First-principles data

| Crystal | Method | Remark | log10 of the forward rate coefficient in s⁻¹ at 200 °C | log10 of the forward rate coefficient in s⁻¹ at 300 °C | log10 of the forward rate coefficient in s⁻¹ at 400 °C | log₁₀(k_−1/s⁻¹), reverse step, per site with θ = 1 for each reacting adsorbate, T = 300 °C |
|---|---|---|---|---|---|---|
| the reaction MoO(OH)Br2* → MoOBr2* + OH* on Mo(110) | harmonic transition-state theory on optB88-vdW//rev-vdW-DF2 | the same calculation in rev-vdW-DF2 missed its lab check on barriers; further bonds break past the saddle | 3.9 | 5.6 | 6.7 | 4.8 |
| the reaction CH2C(CH2)CHO* → CH2C(CH2)CO* + H* on Ru(10-11) | harmonic transition-state theory on rev-vdW-DF2 | this method missed its lab check on barriers | 8.5 | 9.3 | 9.8 | 7.0 |